Pb2Ti6O (space group P-3m1, trigonal) by r2SCAN → bare intraband plasma frequency ħω_p 2.15 eV, minimum unscreened plasma energy over polarizations 1.76 eV, lowest plasmon energy ħω_pl 16.14 eV, absorptance averaged over the solar spectrum in the opaque limit 46 %, luminous transmittance of a 10 nm thick film 28 %, width of the energy range where the principal components of Re ε differ in sign 0.00 eV
Ga2ZnAu (space group P2_1/m, monoclinic) by r2SCAN → bare intraband plasma frequency ħω_p 6.25 eV, minimum unscreened plasma energy over polarizations 5.71 eV, lowest plasmon energy ħω_pl 13.89 eV, plasmonic quality factor −ε1/ε2 at 633 nm 0.33, absorptance averaged over the solar spectrum in the opaque limit 28 %, luminous transmittance of a 10 nm thick film 10 %
Au3Ni (space group I4/mmm, tetragonal) by r2SCAN → bare intraband plasma frequency ħω_p 5.04 eV, plasmonic quality factor −ε1/ε2 at 633 nm 0.39, absorptance averaged over the solar spectrum in the opaque limit 32 %, luminous transmittance of a 10 nm thick film 24 %, average interband ε₂ between 800 and 2500 nm 45
VTiZr2 (space group Fm-3m, cubic) by r2SCAN → bare intraband plasma frequency ħω_p 4.05 eV, lowest plasmon energy ħω_pl 9.55 eV, absorptance averaged over the solar spectrum in the opaque limit 47 %, luminous transmittance of a 10 nm thick film 30 %, average interband ε₂ between 800 and 2500 nm 24
Ti6PtN4 (space group Cmcm, orthorhombic) by r2SCAN → bare intraband plasma frequency ħω_p 3.19 eV, minimum unscreened plasma energy over polarizations 2.02 eV, lowest plasmon energy ħω_pl 11.86 eV, plasmonic quality factor −ε1/ε2 at 633 nm 0.26, absorptance averaged over the solar spectrum in the opaque limit 39 %, luminous transmittance of a 10 nm thick film 28 %
Zr2ScSb (space group Cmcm, orthorhombic) by r2SCAN → bare intraband plasma frequency ħω_p 2.67 eV, minimum unscreened plasma energy over polarizations 2.19 eV, lowest plasmon energy ħω_pl 16.55 eV, absorptance averaged over the solar spectrum in the opaque limit 47 %, luminous transmittance of a 10 nm thick film 29 %, width of the energy range where the principal components of Re ε differ in sign 0.00 eV
ZnRhTb (space group Pnma, orthorhombic) by r2SCAN → bare intraband plasma frequency ħω_p 3.97 eV, minimum unscreened plasma energy over polarizations 3.05 eV, lowest plasmon energy ħω_pl 13.46 eV, plasmonic quality factor −ε1/ε2 at 633 nm 0.04, absorptance averaged over the solar spectrum in the opaque limit 40 %, luminous transmittance of a 10 nm thick film 21 %
Y6C2NTe3 (space group C2/m, monoclinic) by r2SCAN → bare intraband plasma frequency ħω_p 2.69 eV, minimum unscreened plasma energy over polarizations 1.76 eV, lowest plasmon energy ħω_pl 0.93 eV, optical transparency window width ΔE above the plasmon 0.32 eV, absorptance averaged over the solar spectrum in the opaque limit 67 %, luminous transmittance of a 10 nm thick film 43 %